{"formula": "YGe3", "sg": "Cmcm", "case": "(101) surface", "xc": "DFT-r2SCAN", "remark": "perhaps lowered by a distortion", "surface formation energy [J m-2]": 0.98}
{"formula": "cubic ScTl3 (1 1 1)", "sg": "No. 221", "xc": "DFT-r2SCAN", "remark": "on (111), next to Sc", "DFT-r2SCAN energy of side-by-side H2O dissociation products [eV]": -0.89}
{"formula": "Y2FeAl8", "sg": "P4/mmm", "xc": "DFT-r2SCAN", "crystallographic density Dx [g/cm3]": 3.76, "ΔE vs. competing phases [meV/atom]": 36, "cohesive energy [eV atom⁻¹]": 4.17, "electronic density of states at the Fermi level N(EF) [per eV per atom]": 0.29}
{"formula": "orthorhombic YNiGa (1 0 0)", "sg": "No. 62", "case": "spin-paired calculation", "xc": "r2SCAN+rVV10", "surface formation energy [J m-2]": 1.72}
{"formula": "tetragonal Lu7Bi8HfO32 (1 0 1)", "sg": "No. 79", "xc": "DFT-r2SCAN", "surface formation energy [J m-2]": 1.17}
{"formula": "orthorhombic TmRhZn (2 1 0)", "sg": "No. 62", "xc": "BEEF-vdW, on RPBE's structures", "E_ads(C) from BEEF-vdW [eV]": 3.18, "BEEF-vdW adsorption energy of CH3 [eV]": 0.53, "BEEF-vdW adsorption energy of C relative to that of CH3 [eV]": 2.66}
{"formula": "NaIrSe2", "sg": "P-3m1", "case": "(10-11) surface", "xc": "r2SCAN+rVV10", "surface formation energy [J m-2]": 0.93}
{"formula": "cubic Cd24Be7SnSe32", "sg": "No. 215", "xc": "r2SCAN+rVV10", "magnetization M [μB/atom]": 0.00}
{"formula": "tetragonal Y2Mn3RuGe4 (1 0 4)", "sg": "No. 115", "xc": "DFT-r2SCAN", "surface formation energy [J m-2]": 1.31}
{"formula": "cubic Ti6IrZn (2 0 1)", "sg": "No. 200", "xc": "DFT-r2SCAN", "electron work function [eV]": 3.92}
{"formula": "tetragonal Hf3GeO8", "sg": "No. 121", "xc": "DFT-HSE06", "remark": "without LO-TO splitting", "ω_max(Γ) [cm⁻¹]": 781}
{"formula": "PdTe7Se32", "sg": "P1", "xc": "r2SCAN+rVV10", "crystallographic density Dx [g/cm3]": 4.68, "ΔE vs. competing phases [meV/atom]": 127, "cohesive energy [eV atom⁻¹]": 2.60}
{"formula": "tetragonal Cu2BeGeTe4", "sg": "No. 82", "xc": "the study of doping limits (r2SCAN+rVV10, against HSE06's band edges)", "n-type doping limit (E_CBM − EF) [eV]": 0.23, "p-type doping limit above the VBM [eV]": -0.18, "min(n-type doping limit below CBM, p-type doping limit above VBM) [eV]": -0.18}
{"formula": "tetragonal MgCdSi2As4", "sg": "No. 82", "xc": "DD-RSH-CAM with spin-orbit coupling", "calculated energy gap [eV]": 1.87}
{"formula": "trigonal CdZrTeO6", "sg": "No. 149", "xc": "r2SCAN+rVV10", "magnetization M [μB/atom]": 0.00}
{"formula": "tetragonal Ca2AgGa7", "sg": "No. 115", "case": "neutral Ga vacancy, under gallium-rich conditions", "xc": "DFT-r2SCAN", "ΔEf [eV]": 0.63}
{"formula": "rhombohedral Sm2Rh3Ga (01-12)", "sg": "No. 166", "xc": "DFT-r2SCAN", "remark": "on (01−12), C next to Rh and Sm, H to Rh", "r2SCAN activation energy for dissociation of adsorbed CH4 [eV]": 0.83, "r2SCAN CH4(g) dissociative chemisorption barrier [eV]": 0.589, "transition-state energy ETS for dissociative adsorption of CH4 (r²SCAN) [eV]": 0.59}
{"formula": "monoclinic Lu2V2O7", "sg": "No. 12", "xc": "DFT-HSE06", "calculated smallest direct band-gap energy Eg,dir [eV]": 1.41}
{"formula": "monoclinic Hg3W2O9", "sg": "No. 11", "xc": "DFT-HSE06", "remark": "without LO-TO splitting", "ω_max(Γ) [cm⁻¹]": 1010}
{"formula": "β′-MoO3", "sg": "P21/c", "case": "(010) surface", "xc": "r2SCAN+U", "surface formation energy [J m-2]": 0.30}
{"formula": "orthorhombic ThFe3Al2", "sg": "No. 65", "xc": "DFT-r2SCAN", "magnetization M [μB/atom]": 1.20}
{"formula": "cubic PdAuIn2", "sg": "No. 225", "xc": "r2SCAN+rVV10", "magnetization M [μB/atom]": 0.00}
{"formula": "LaRh2Zn4", "sg": "P42/mnm", "xc": "DFT-r2SCAN", "magnetization M [μB/atom]": 0.00}
{"formula": "Be2GeSiN4", "sg": "Pc", "xc": "r2SCAN+rVV10", "volume [A^3/atom]": 8.8}